PBEsol gives AlIn2Sc2N5 in #166 a lowest ω_opt(Γ) (< 0 if imaginary) of 94.42 cm⁻¹, a mean clamped-ion dielectric constant of 8.898 and a mean long-wavelength refractive index of 2.983.
HSE06 predicts that ordered TaGe0.25Sn0.75 in #65 has a lowest ω_opt(Γ) (< 0 if imaginary) of -59.50 cm⁻¹.